## (001) surface of SnF₄, ligand transfer F* + AlCl(CH3)2 → Cl* + AlF(CH3)2, which hands Cl to a top Sn atom (originally bonded to 6 F), 1.65 nm² slab cell
r2SCAN+rVV10 results
new Cl–Sn bond length in the product: 2.27 angstrom